Calculated properties

single Mo adatom at a close-packed Mo(110) step with Ta occupying half of the edge sites in alternation
functional: r2SCAN+rVV10
remark: the slab's magnetism may be an artefact; the added element's arrangement is assumed
E_step − E_terrace (adatom at the lower step edge): -0.752 eV

Ga2O3 (amorphous), O atom (bonded to 3 Ga at 1.86 to 2.00 Å), pristine, quenched model 1
functional: HSE06 on r2SCAN geometries
remark: such values missed their lab check; a learned potential made the glass
NQCC C_Q for ¹⁷O: 6.49 MHz